Mn2VAl (space group #225) by DFT (r2SCAN) → V/N 14 A^3/atom